Simulation summary

Compound, Case, Method, Remark, Result
amorphous form of InGaZnO4, "O atom (bonded to 3 In and 1 Zn at 2.02 to 2.34 Å), non-defective cell, melt-quench realization 5", HSE06 on r2SCAN geometries, such values missed their lab check; a learned potential made the glass, quadrupole coupling C_Q of ¹⁷O 2.32 MHz
amorphous phase of In-Ga-Zn-O with 3:1:2 cation stoichiometry, "O atom (bonded to 2 In and 1 Ga at 1.83 to 2.22 Å), non-defective cell, melt-quench realization 2", r2SCAN, such values missed their lab check; a learned potential made the glass, quadrupole coupling C_Q of ¹⁷O 4.61 MHz; field-gradient asymmetry η 0.55
amorphous phase of In-Ga-Zn-O with 5:1:6 cation stoichiometry, "O atom (bonded to 2 In and 2 Zn; 3.59 Å from the defect) at an O vacancy holding two H (charge 0; as two H on metals; the missing O was bonded to 2 In and 1 Ga; nearest metals Ga at 1.8 Å, In at 2.1 Å, Zn at 3.0 Å, In at 3.2 Å and Zn at 3.4 Å)", HSE06 on r2SCAN geometries, such values missed their lab check; a learned potential made the glass; includes a lasting rearrangement of the glass, quadrupole coupling C_Q of ¹⁷O -1.77 MHz
amorphous In-Ga oxide (In:Ga = 1:2), "O atom (bonded to 3 In and 1 Ga; 2.94 Å from the defect) at interstitial H (charge -1; as H on metal; nearest metals Ga at 1.5 Å, In at 3.0 Å, In at 3.0 Å, Ga at 3.1 Å and Ga at 3.2 Å)", r2SCAN, such values missed their lab check; a learned potential made the glass; usually not the lowest form at this charge, quadrupole coupling C_Q of ¹⁷O 3.42 MHz; field-gradient asymmetry η 0.75
amorphous In2O3, "O atom (bonded to 4 In; 3.10 Å from the defect) at an O vacancy (charge 0; the missing O was bonded to 4 In; nearest metals In at 1.6 Å, In at 1.8 Å, In at 2.4 Å, In at 2.5 Å and In at 3.7 Å)", r2SCAN, such values missed their lab check; a learned potential made the glass, quadrupole coupling C_Q of ¹⁷O -2.35 MHz; field-gradient asymmetry η 0.41
amorphous phase of In-Ga-Zn-O with 10:1:1 cation stoichiometry, "O atom (bonded to 4 In; 3.05 Å from the defect) at an O vacancy holding one H (charge +1; as H on metal; the missing O was bonded to 3 In; nearest metals In at 2.0 Å, In at 2.3 Å, In at 2.4 Å, In at 3.1 Å and In at 3.6 Å)", r2SCAN, such values missed their lab check; a learned potential made the glass, quadrupole coupling C_Q of ¹⁷O 1.58 MHz; field-gradient asymmetry η 0.55
amorphous form of Ga2O3, "O atom (neighbours Ga at 1.87 Å (which has 3 O), Ga at 1.87 Å (4 O), Ga at 1.94 Å (5 O); 2.42 Å from the defect) at an O vacancy (charge 0; the missing O was bonded to 3 Ga; nearest metals Ga at 1.3 Å, Ga at 1.7 Å, Ga at 3.0 Å, Ga at 3.2 Å and Ga at 3.3 Å)", HSE06 on r2SCAN geometries, such values missed their lab check; a learned potential made the glass; includes a lasting rearrangement of the glass, quadrupole coupling C_Q of ¹⁷O 5.99 MHz; field-gradient asymmetry η 0.29
"gallium zinc oxide (amorphous, 1 Ga per 1 Zn)", "O atom (bonded to 2 Ga and 1 Zn; 2.73 Å from the defect) (the lower in coupling of 2 such) at an O vacancy holding two H (charge 0; as two H on metals; the missing O was bonded to 2 Ga and 2 Zn; nearest metals Ga at 1.9 Å, Zn at 2.3 Å, Zn at 2.7 Å, Zn at 3.0 Å and Ga at 3.0 Å)", r2SCAN, such values missed their lab check; a learned potential made the glass, quadrupole coupling C_Q of ¹⁷O -5.10 MHz; field-gradient asymmetry η 0.74
amorphous phase of In-Ga-Zn-O with 2:1:1 cation stoichiometry, "O atom (bonded to 2 In and 1 Zn; 2.91 Å from the defect) at an O vacancy (charge 0; the missing O was bonded to 2 In and 2 Zn; nearest metals In at 1.3 Å, In at 1.8 Å, Zn at 2.3 Å, Zn at 2.7 Å and Ga at 3.5 Å)", HSE06 on r2SCAN geometries, such values missed their lab check; a learned potential made the glass; includes a lasting rearrangement of the glass, quadrupole coupling C_Q of ¹⁷O 3.83 MHz
amorphous phase of In-Ga-Zn-O with 4:2:3 cation stoichiometry, "O atom (bonded to 1 In and 2 Zn; to 1 In, 1 Ga and 2 Zn without the defect; 1.54 Å from the defect) at interstitial H (charge -1; as a hydroxyl; nearest metals Zn at 2.3 Å, Ga at 2.3 Å, Zn at 2.6 Å, Zn at 2.7 Å and In at 2.7 Å)", r2SCAN, "such values missed their lab check; a learned potential made the glass; metals trap two of the electrons, and in HSE06 such forms are almost never as stable as charge +1", quadrupole coupling C_Q of ¹⁷O 3.77 MHz; field-gradient asymmetry η 0.09
amorphous phase of In-Ga-Zn-O with 1:1:2 cation stoichiometry, "O atom (bonded to 2 In, 1 Ga and 1 Zn; 3.72 Å from the defect) at interstitial H (charge -1; as a hydroxyl; nearest metals Ga at 2.3 Å, Zn at 2.4 Å, Zn at 2.5 Å, Ga at 2.6 Å and In at 2.8 Å)", r2SCAN, "such values missed their lab check; a learned potential made the glass; metals trap two of the electrons, and in HSE06 such forms are almost never as stable as charge +1; includes a lasting rearrangement of the glass", quadrupole coupling C_Q of ¹⁷O -2.77 MHz; field-gradient asymmetry η 0.64
"gallium zinc oxide (amorphous, 1 Ga per 2 Zn)", "O atom (bonded to 1 Ga and 2 Zn at 1.81 to 1.97 Å), non-defective cell, melt-quench realization 1", LAK on r2SCAN geometries, "such values missed their lab check; a learned potential made the glass; the sign means little, as η is near 1", quadrupole coupling C_Q of ¹⁷O -3.96 MHz
"indium zinc oxide (amorphous, 1 In per 3 Zn)", "O atom (bonded to 2 In and 1 Zn; to 2 In and 2 Zn without the defect; 2.22 Å from the defect) at an O vacancy (charge +2; the missing O was bonded to 3 In and 1 Zn; nearest metals In at 2.0 Å, In at 2.2 Å, In at 2.6 Å, Zn at 2.8 Å and Zn at 2.9 Å)", LAK on r2SCAN geometries, such values missed their lab check; a learned potential made the glass; includes a lasting rearrangement of the glass, quadrupole coupling C_Q of ¹⁷O 2.34 MHz
amorphous phase of In-Ga-Zn-O with 1:2:1 cation stoichiometry, "O atom (bonded to 2 Ga and 1 Zn; 3.51 Å from the defect) at interstitial H (charge -1; as H on metal; nearest metals Ga at 1.6 Å, Zn at 2.1 Å, Ga at 2.7 Å, Ga at 3.1 Å and Ga at 3.2 Å)", r2SCAN, such values missed their lab check; a learned potential made the glass; usually not the lowest form at this charge; includes a lasting rearrangement of the glass, quadrupole coupling C_Q of ¹⁷O 5.79 MHz; field-gradient asymmetry η 0.63